Computed values

Crystal	Symmetry	System	Method	Remark	Result
CuAu-I ordered InGaAs2	P-4m2	Te on As's site next to a vacancy of In, In and Ga in alternate (001) planes (the real alloy is mostly random), charge -2	r2SCAN meta-GGA	such values missed their lab check, which had only other elements; one k-point can split like atoms by about 0.3 eV	initial-state Ga 2p core-level binding-energy shift relative to the perfect crystal, averaged over 2 atoms 5.0 Å from the defect center -0.57 eV
orthorhombic (Pca2_1) Hf0.5Zr0.5O2(001) ferroelectric capacitor with Ta-terminated TaN(111) electrodes at zero bias	-	8 cation planes thick, ordered alloy, rock-salt TaN strained to fit the film, abrupt single-domain model, polarization counted from cubic fluorite, with 1/2 N added for each outermost cation at its top interface, at the bottom electrode	PBEsol with a finer k-mesh on r2SCAN+rVV10 geometries	the same calculation in r2SCAN+rVV10 missed its lab check; an electrode reconstructed; includes any change in the interface's bonding	change in electron Schottky barrier height on polarization reversal (P away from minus toward the electrode) -0.69 eV
InGaZnO4 (amorphous)	-	reaction Zn-O + H2S → Zn-SH + H-O of one molecule with one Zn-O bond, at one 2.06 Å bond picked as typical, with the attacked Zn bonded to 5 O, and the leaving O to 1 Ga, 1 Zn and 2 In at angles of 95°, 104° and 125° to the bond	r2SCAN+rVV10	this method missed its lab check on reaction energies; a learned potential made the glass; other bonds change too; the search is unsure in glasses with a metal; the molecule falls apart with no barrier; includes a lasting rearrangement of the glass	free energy change of the reaction at 25 °C with every gaseous species at 1 bar 2.26 eV; free energy change of the reaction at 400 °C with every gaseous species at 1 bar 2.91 eV; free energy change of the reaction at 900 °C with every gaseous species at 1 bar 3.74 eV
cubic ZnTe	F-43m	As substituting for Zn (As_Zn), +1 charge state, 1 × 10²⁰ defects per cm³, at 300 K within the relaxation time approximation, excluding scattering by free carriers	PBEsol (partly with r2SCAN force constants) + T-matrix and Boltzmann transport	the same calculation in r2SCAN missed its lab check on dopants that give free carriers; the defect's scattering is probably a little low; from a small supercell, whose images affect the defect strongly	cut-off frequency below which phonon modes account for 50% of the lattice heat conduction 0.90 THz; mean free path below which phonons carry 50% of the heat 110 nm